Formula, Symmetry, Functional, CIE 1976 lightness, a*, b* (CIELAB color), Chroma C*
monoclinic CuAu3Ge, "P2_1/m, No. 11", DFT (r2SCAN), 85, 1, 3, 3
monoclinic AgBi2SnSe4, "P2/m, No. 10", r²SCAN+rVV10, 81, -1, -3, 3
double perovskite LiBa2OsO6, -, DFT (r2SCAN), 58, 0.00, -7, 7
orthorhombic Ba2Cu2Al, "Immm, No. 71", DFT (r2SCAN), 80, -3, 10, 10
triclinic BaAu6Ga2Ge2, "P-1, No. 2", DFT (r2SCAN), 81, -1, 4, 4
hexagonal Sc6RuSb2, "P-62m, No. 189", DFT (r2SCAN), 67, 2, -8, 9
hexagonal Ta4GaC2As, "P-6m2, No. 187", DFT (r2SCAN), 75, 3, 0.00, 3
orthorhombic SrNi5P3, "Cmcm, No. 63", DFT (r2SCAN), 79, -3, 9, 10
Zr6C5O, C2/m, DFT (r2SCAN), 63, -2, -3, 4
orthorhombic LaRh3SnB, "Cmcm, No. 63", DFT (r2SCAN), 75, 1, 2, 3
tetragonal LaPtAuSi2, "P4/nmm, No. 129", DFT (r2SCAN), 73, 0.00, 1, 1
tetragonal Sr2PdPt3Ga4, "P-4m2, No. 115", DFT (r2SCAN), 83, -1, 9, 9
Ca2Mg, P4/mmm, DFT (r2SCAN), 81, 8, 4, 9
tetragonal SrLa4Te5, "I4/mmm, No. 139", r²SCAN+rVV10, 45, 18, 1, 18
orthorhombic Mg2Ag5Al, "Pbam, No. 55", DFT (r2SCAN), 88, -1, 2, 2
orthorhombic LaRh3Bi, "Imma, No. 74", DFT (r2SCAN), 79, 1, 5, 5